Calculated properties

According to r2SCAN+rVV10, the ligand transfer F* + B(CH3)3 → CH3* + BF(CH3)2, which hands CH3 to the added Zr atom (originally bonded to 6 F) on (100) surface of β-ZrF₄ with one ZrF₄ unit added (A = 1.54 nm² per surface cell) has a Bader charge of the reacting Zr atom at the transition state of 2.74 e, a Bader charge of the reacting F atom at the transition state of -0.84 e, a Bader charge of the reacting B atom at the transition state of 2.15 e and a Bader charge of the reacting C atom at the transition state of -0.51 e. At the rev-vdW-DF2 level, Al(N(CH3)2)3 adsorbed on Al/Sc-terminated Al3Sc(111) precovered with 3.4 N(CH3)2 per nm² (lateral cell area: 2.03 nm²) (remark: this method missed its lab check on clean surfaces) shows an E_ads (negative if bound) of -0.58 eV. According to RPBE on rescaled rev-vdW-DF2 geometries, atomic B on the Nb(110) surface (1.6 B atoms/nm², most stable site) (remark: the same calculation in rev-vdW-DF2 missed its lab check on pure metals) has a ΔE_B = E(B*) + (3/2) E(H₂, gas) − E(*) − E(BH₃, gas) of -0.73 eV. According to ωB97M-V//ωB97X-D3(BJ), the gas-phase ion-pair formation e⁻ + MgCl(NMe2) → MgCl⁻ + NMe2⁺ (rearranged) + e⁻ (remark: not checked against measurements) has a minimum energy thermochemically required for the reaction at 0 K of 7.01 eV. According to ωB97M-V/SMD//B3LYP-D4, TS2 of H2O attack on the Si–N bond in aqueous solution, SiF₃–NHSiH₃ Si3N4 model cluster (no further explicit waters, etchant at 1 mol/L, associative path; at this point: Si-N breaks) has a Wiberg bond order between the central Si and the leaving N of 0.06, an intrinsic atomic orbital partial charge on the central silicon atom of 2.12 e and a leaving-nitrogen IAO charge of -1.02 e. According to DFT-r2SCAN, a pair made of magnesium replacing silicon and nitrogen replacing carbon in 4H-silicon carbide (ground-state configuration in each charge state) (remark: not checked against measurements) has a lowest eigenvalue of the elastic dipole tensor in charge state 0 (positive for lattice expansion) of 1.0 eV, a P2 (q = 0), elastic dipole tensor eigenvalue with P1 ≤ P2 ≤ P3 (positive for expansion) of 6.1 eV and a highest principal component of the elastic dipole tensor, P_max (charge state 0, positive for expansion of the host) of 10.6 eV. According to transition-state theory on HSE06-D3(BJ)//r2SCAN+rVV10 with a ωB97M-V cluster correction, the reaction N-Zr(NEtMe)3* + N2H4 → N-Zr(NEtMe)2(NHNH2)* + HNEtMe (co-reactant's ligand exchange; following N-H* + Zr(NEtMe)4 → N-Zr(NEtMe)3* + HNEtMe; the grafted Zr is bonded to one NH and one NH2 of the surface) on β-phase Si₃N₄(0001) at coverages of 6.0 NH₂ nm⁻² and 6.0 NH nm⁻² (lateral cell size 1.50 nm²) (remark: r2SCAN+rVV10 missed its lab check on barriers) has a common logarithm of the rate coefficient in s⁻¹ for reaction from the adsorbed state at T = 100 °C of -3.2, a common logarithm of the rate coefficient in s⁻¹ for reaction from the adsorbed state at T = 200 °C of 0.2, a common logarithm of the rate coefficient in s⁻¹ for reaction from the adsorbed state at T = 300 °C of 2.4 and a common logarithm of the rate coefficient in s⁻¹ for reaction from the adsorbed state at T = 400 °C of 4.0. At the rev-vdW-DF2 level, the reaction Ru(CH2CHCHCH2)(PhEt)* → Ru(CH2CHCHCH2)* + PhEt* on Ru(10-15) precovered with 5.9 O per nm² (1.69 nm² cell, PhEt: ethylbenzene) (remark: this method missed its lab check on clean surfaces' barriers; the layer rearranges into a higher form than its reference, and a lower one may exist; the search may have missed a lower arrangement of the layer; a lower path, on which other bonds change too, may exist; only an estimate, as no saddle converged) shows an activation energy from the adsorbed reactant of 0.52 eV and a transition-state level on the energy profile, with the gas-phase reactant as zero of -2.42 eV. At the PBEsol on HSE06 geometries level, a pair made of gallium replacing hafnium and tantalum replacing hafnium in ordered Hf₀.₅Zr₀.₅O₂ (Pc, monoclinic) (polar orthorhombic phase, Hf and Zr in alternate (001) planes, charge +1, spin 1/2, about C1 symmetry, nucleus: Hf with 7 O at 2.03 to 2.37 Å, 2.37 Å from the atom with the most spin) (remark: a lower, rearranged state exists) shows an atomic spin population (Voronoi partitioning) of -0.007 electrons. At the RPBE level, a periodically ordered alloy containing 1 Re_Mo per 16 Mo lattice sites in Mo (molybdenum) (Im3̄m, cubic) (uncharged Mo₁₅Re ordered cell, symmetry Pm-3m, pulled along [100] under uniaxial stress) (remark: not checked against measurements; earlier instabilities weren't tested) shows an ideal tensile strength (ITS, first local maximum in true stress) of 26.2 GPa, a nominal tensile strain at the stress maximum of 12.5 % and a relative change in ideal tensile strength (ITS) compared with the undoped material of -4.4 %. At the PBEsol on HSE06 geometries level, Ga on Mg's site next to interstitial H in MgO (Fm-3m) (charge +1, spin 1/2, about C4v symmetry, nucleus: O with 1 Ga at 1.85 Å and 5 Mg at 2.11 to 2.17 Å, 3.55 Å from the atom with the most spin) (remark: this charge is never the stable one) shows an isotropic hyperfine parameter a for ¹⁷O of -12.3 MHz, a ¹⁷O dipolar hyperfine coupling T (A∥ = a_iso + 2T) of -1.73 MHz, an electric quadrupole interaction constant eQV_zz/h of O-17 of -2.80 MHz and an atomic spin population (Voronoi partitioning) of 0.009 electrons. According to DFT-HSE06, Mg on In's site next to N on O's site in bixbyite In2O3 (Ia-3) (charge +2, spin 1, on the In site with 6 O at a mean 2.19 Å, about C1 symmetry, nucleus: In with 5 O at 2.09 to 2.19 Å and 1 N at 2.55 Å, 2.55 Å from the atom with the most spin) has a quadrupolar coupling constant CQ of ¹¹⁵In of 283 MHz, an asymmetry parameter of the electric-field-gradient (EFG) tensor of 0.13, an atomic spin population (Voronoi partitioning) of 0.016 electrons, a net s-electron spin within the atom's projector augmented-wave sphere of -0.001 electrons, a Np↑ − Np↓ in the atom's PAW sphere of 0.005 electrons and a d-orbital spin population in the atom's PAW sphere of 0.008 electrons. At the ωB97M-V//r2SCAN+rVV10 level, the ligand transfer Cl* + H(Me2amd) → Me2amd* + HCl (Me2amd = N,N'-dimethylacetamidinate), which hands Me2amd to a top La atom (originally bonded to 8 Cl) on (101̄0) surface of LaCl₃ (A = 1.96 nm² per surface cell) (remark: not checked against measurements) shows an energy of adsorption before the reaction step (negative if bound) of -1.56 eV, an overall reaction energy, separated reactants to separated products of 0.46 eV, a ΔE from separated reactants to adsorbed products, prior to desorption of 0.42 eV and a desorption energy of the volatile product of 0.04 eV. At the DFT-r2SCAN level, nickel replacing germanium in rutile germanium oxide (net spin moment: 0 μB for charge 0, 1 μB for charge -1) (remark: from an extrapolated curve; such barriers missed their lab check, and real ones can be far lower) shows a classical electron capture barrier at charge 0 from the configuration coordinate diagram of 0.15 eV. According to DFT-r2SCAN, an O atom (bonded to 2 In and 1 Ga; 1.66 Å from the defect) at interstitial H (charge +1; as a hydroxyl; nearest metals In at 2.4 Å, Ga at 2.4 Å, Ga at 2.5 Å, In at 2.6 Å and In at 3.8 Å) in amorphous In-Ga oxide (In:Ga = 1:1) (remark: such values missed their lab check; a learned potential made the glass; the sign means little, as η is near 1) has a nuclear quadrupole coupling constant C_Q of ¹⁷O of -4.00 MHz and an EFG tensor asymmetry of 0.95. According to r2SCAN+rVV10, a freestanding (0001)-oriented α-Al₂O₃ (corundum structure, R3̄c) film 7 cation layers thick (indexed with a 4.8 × 4.8 × 13.0 Å unit cell, 2×2 lateral cell, unpassivated faces, 2 Mg at Al sites plus 1 vacant O site per 78 Å² cell, dopants in the next-to-outermost cation layer) (remark: this method missed its lab check) has an E_seg, energy with the dopant at the segregated site minus that with it at the film center of -0.104 eV per Mg.